DFT results

Task: estimate the r²SCAN with independent particles and HSE06's gap, at long wavelengths result for Mg₃Al₄C₄S (#194) (gap: HSE06, wavelength: 633, thickness: 500).
Answer: long-wave refractive index by independent particles 2.56 and long-wave birefringence by independent particles 0.134

Task: estimate the Boltzmann equation in PET-MAD, on a structure that the potential relaxed and DFT didn't result for CuB₃SeS₃ (#12) (temperature: 300).
Answer: mean lattice thermal conductivity at 300 K by the Boltzmann equation in a learned potential 4.93 W/(m K), lattice thermal conductivity in its best direction at 300 K by the Boltzmann equation in a learned potential 8.38 W/(m K), lattice thermal conductivity in its worst direction at 300 K by the Boltzmann equation in a learned potential 2.00 W/(m K), ratio of the best direction's lattice thermal conductivity to the worst's at 300 K by the Boltzmann equation in a learned potential 4.20, mean lattice thermal conductivity with one isotope of each element at 300 K by the Boltzmann equation in a learned potential 5.15 W/(m K) and mean width of the phonons, as a share of their frequency, at 300 K by the Boltzmann equation in a learned potential 2.11 %

Q: What does r²SCAN+rVV10 give for LaNb₃S₆ (#182)?
A: The density is 4.76 g/cm³, the energy above competing phases is 13 meV/atom and the cohesive energy is 5.97 eV/atom.

Task: estimate the r²SCAN+rVV10 result for PHF₄ (#57).
Answer: bulk modulus 14 GPa

Task: estimate the Boltzmann equation in r²SCAN+U result for Mg₁₅Ni₁₄O₃₂ (#155) (temperature: 900) (remark: without scattering by spins).
Answer: mean lattice thermal conductivity at 900 K by the Boltzmann equation in r2SCAN+U 3.60 W/(m K), lattice thermal conductivity in its worst direction at 900 K by the Boltzmann equation in r2SCAN+U 3.55 W/(m K) and ratio of the best direction's lattice thermal conductivity to the worst's at 900 K by the Boltzmann equation in r2SCAN+U 1.04

Q: What does DFT (r2SCAN) give for LiBiS₂ (#166) (remark: without LO-TO splitting)?
A: The highest zone-center phonon frequency is 268 cm⁻¹.

Task: estimate the DFT (r2SCAN) result for NaPd₃Ge₂ (#191).
Answer: formation energy -0.5 eV per atom

Task: estimate the DD-RSH-CAM with spin-orbit coupling result for Zn₂Si₂As₃P (#5).
Answer: calculated excess of the least direct gap over the band gap by DD-RSH-CAM 0.00 eV

Task: estimate the r²SCAN+rVV10 result for Bi₂GeS₄ (#166).
Answer: net magnetic moment 0.0 μB per atom

Q: What does DFT (r2SCAN) give for SrGe₃Si₄ (#8)?
A: The formation energy is -0.1 eV per atom.

Task: estimate the DFT (r2SCAN) result for CaMgScN₂ (#156).
Answer: density 2.90 g/cm³, energy above competing phases 125 meV/atom, cohesive energy 4.74 eV/atom and states at Fermi level 0.14 per eV per atom

Task: estimate the r²SCAN+rVV10 result for MnRhBi₃ (#65).
Answer: formation energy -0.2 eV per atom

Q: What does DFT (r2SCAN) give for MnCoRuSb (#216)?
A: The bulk modulus is 187 GPa.

Q: What does r²SCAN+U give for NaCr(SeO₃)₂ (#143)?
A: The density is 3.94 g/cm³ and the energy above competing phases is 67 meV/atom.

Q: What does DFT (r2SCAN) give for a (0 1 0)-oriented surface of Zn₅Ga₂₀O₂N₂₂ (#44)?
A: The ionization potential is 4.7 eV.

Task: estimate the r²SCAN+rVV10 result for ilmenite-type ZnSnO3 (R-3).
Answer: bulk modulus 176 GPa